Simulation summary

According to DFT-r2SCAN, Ti on Si's site next to interstitial N in 4H-SiC (P63mc) (4H polytype, charge 0, Cs symmetry, local vibrational mode: the highest of 2, mainly a stretch of C-N) has a harmonic ¹⁴N → ¹⁵N isotope shift for the defect N atom of -26.1 cm^-1 and an isotopic shift Δω in the harmonic approximation (¹³C relative to ¹²C at a site 1.34 Å from the N of the defect) of -22.6 cm^-1. According to DFT-r2SCAN, a complex of B on the Mg site and F on the O site in rock salt magnesium oxide (charge 0, Cs symmetry, local vibrational mode: the highest of 2) (remark: its lab check passed, but had no case like this) has a Δω_harm (¹¹B→¹⁰B at defect B) of 32.9 cm^-1.